## Be₂Cd₃Se₂Te₃ (Imm2), external pressure of 2 GPa
r²SCAN results
remark: without LO-TO splitting
maximum zone-center phonon frequency (no LO-TO splitting): 493 cm^-1

## KInS (P2₁/m), +1% (001) biaxial strain
OFR2 results
strain energy: -0.454 meV per atom
average in-plane stress (σxx + σyy)/2 (tensile > 0): 0.252 GPa

## KRhSe₂ (R3m), +3% (0001) biaxial strain
HSE06 results
εzz (z normal to the (0001) plane): -2.249 %

## Cs₅RbAu₂Br₄ (C2)
MACE-MPA-0 (machine-learned potential) results
bulk elastic modulus: 9 GPa

## InGa₃Sb₄ (Pm)
SG4 results
E_form: -0.04 eV atom⁻¹

## RbIF (I4/mmm)
r²SCAN results
E_form: -1.99 eV atom⁻¹

## Fr₂LuAgI₃Br₃ (Fmm2)
AM05 results
electron band mass: 0.24 m_0

## In₅AlAs₂Sb₄ (P3m1)
SG4 results
mean atomic volume: 31.4 Å³ per atom

## InAl2BP4 (R3m)
r²SCAN results
remark: without LO-TO splitting
maximum zone-center phonon frequency (no LO-TO splitting): 726 cm^-1

## ZnGaAlS₂O₂ (C2), -1% (001) biaxial strain
PBEsol results
calculated energy band gap: 1.33 eV

## CoPtF₆ (R3̄), +0.8% (101̄0) biaxial strain
r2SCAN+rVV10 results
largest local spin magnetic moment μ_spin: 2.701 μ_B

## NbTi₅C₆ (P3̄m1), +3% axial strain in the [0001] direction
r2SCAN+SOC results
mean atomic volume: 10.5 Å³ per atom

## CaMnS₂O₈ (C2/m), lattice fixed to that of CaCoS₂O₈
HSE06 results
net magnetization: 0.42 μB/atom

## CdZnSSe (P4̄m2), lattice fixed to that of MgZnSSe
PBEsol results
remark: doubtful
mean electronic dielectric constant ε∞: 6.929
mean long-wavelength refractive index: 2.632

## In₂AlPSb₂ (I4̄m2)
LDA results
remark: doubtful: it includes the strain energy of another functional's geometry
E_form: -0.12 eV atom⁻¹

## Ga₂At₃ (I4₁/amd)
MVS results
remark: doubtful: the k-mesh, or the interpolation on it, may be too coarse
density of states within about 0.2 eV of the Fermi energy: 0.122 states/eV per atom

## InGaScP₃ (P6₃mc)
PET-MAD-S 1.6 (machine-learned potential) results
isotropic shear modulus μ (Hill approximation): 18.28 GPa
Hill-averaged Young's modulus: 50.44 GPa
elastic stiffness c11: 106.4 GPa
elastic stiffness c12: 50.96 GPa
elastic stiffness c13: 44.46 GPa
elastic stiffness c33: 138.2 GPa

## LaPtGa (P6₃/mmc)
PBEsol results
E_form: -0.98 eV atom⁻¹

## MgCdZnS3 (Cm)
r²SCAN results
length of lattice vector a: 13.23 Å
b lattice parameter: 3.973 Å
lattice parameter c: 5.657 Å
theoretical density: 3.683 g/cm3
avg. NN distance rNN: 2.391 Å
β (conventional cell): 115.3 °

## LaAl₂Sb (P4/mmm)
r²SCAN results
density of states within about 0.2 eV of the Fermi energy: 0.458 states/eV per atom

## InAl₃As₄ (Amm2)
r2SCAN+D4 results
mean atomic volume: 23.9 Å³ per atom

## LiSb3O4Cl2 (Amm2)
PBEsol results
mean atomic volume: 16.2 Å³ per atom

## ScPt₈ (I4/mmm)
r²SCAN results
calculated energy band gap: 0.00 eV

## Mg₄Zn₂S₃Se₃ (P3m1)
r²SCAN results
Debye temperature from elastic constants: 297.5 K

## Ba₂TlTaO₆ (Fm3̄m)
r²SCAN results
wavenumber of the lowest-lying optical phonon at the Brillouin zone centre (negative if imaginary): -86.38 cm^-1
mean electronic dielectric constant ε∞: 4.831
mean long-wavelength refractive index: 2.198
double refraction (ne − no): 0.000

## Ag4SnSb (P4/mmm)
PET-OMat-S (machine-learned potential) results
E_form: 0.04 eV atom⁻¹

## Ga4SiGeSe2 (I-4)
GAM results
directionally averaged hole effective mass (harmonic mean): 0.158 m_0

## MgLu₃O (Pm3̄m), lattice fixed to that of MgLa₃O
WC results
calculated energy band gap: 0.00 eV

## Sc₂TeS (P6₃/mmc), under biaxial strain of -3.6% in the (0001) plane, other dimensions fixed
r²SCAN results
density of states within about 0.2 eV of the Fermi energy: 0.288 states/eV per atom
strain energy: 35.13 meV per atom
average in-plane stress (σxx + σyy)/2 (tensile > 0): -8.075 GPa

## Cs2SeI4 (I4/mmm), +1.2% biaxial strain in the (001) plane
CHGNet 0.3.0+D3(BJ) (machine-learned potential) results
remark: without LO-TO splitting
maximum zone-center phonon frequency (no LO-TO splitting): 124 cm^-1

## 2H-SiGe, external pressure of 2 GPa
PBEsol results
mean atomic volume: 20.7 Å³ per atom

## Au2S (Pn-3m), -0.8% uniaxial strain along [111]
CHGNet 0.3.0 (machine-learned potential) results
strain energy: 0.008 meV per atom
applied uniaxial stress (σ > 0 for tension): 0.042 GPa